First-principles data

TASK predicts that the N-decorated V_O near the interface of amorphous Al₂O₃ on ZnO(11-20) (0.5 angstroms inside the ZnO from interface 1) (remark: one site in one model; a metastable level in HSE06; the same calculation in HSE06 missed its lab check) has a transition level above valence band of ZnO (0/-1) of 0.23 eV.